DFT results

SrYO(BO$_{3}$) (Pnma) was studied in r2SCAN with spin–orbit coupling, where its valence spin splitting equals 0.00 meV, its valence spin splitting coefficient α equals 0.00 eV Å, its conduction spin splitting equals 0.00 meV and its conduction spin splitting coefficient α equals 0.00 eV Å.
Within r2SCAN with spin–orbit coupling, potassium tetrafluorozincate (I4/mmm) is found to have a valence spin splitting of 0.00 meV, a valence spin splitting coefficient α of 0.00 eV Å, a conduction spin splitting of 0.00 meV and a conduction spin splitting coefficient α of 0.00 eV Å.